Formula  Case  Method  Remark  Change in outward dipole moment per cell after the reaction step and removal of any gaseous product, relative to the surface before the step [e Å]
Si(100)-(2×1), with one H on each dimer atom  etch step (*Si)2(*SiH)SiH + H2O2(g) → (*Si)(*SiH)SiH(OH) + *Si(OH) (H2O2 breaking the Si-Si back bond; doped with P; P in place of a subsurface Si, two bonds from the site), 1.18 nm² cell  r2SCAN+rVV10  a state is metallic, and so sensitive to the k-mesh; for very heavy doping, and the dopant's effect is uncertain by about 0.1 eV  0.16
hydroxylated (101) face of α-cristobalite (SiO$_{2}$) bearing 4.9 Q³ silanols per nm²  etch step (*O)SiF2(CH3) + HCl(g) → *OH + SiClF2(CH3)(g) (HCl breaking the last Si-O back bond), cell area 1.63 nm²  r2SCAN+rVV10  -  -0.14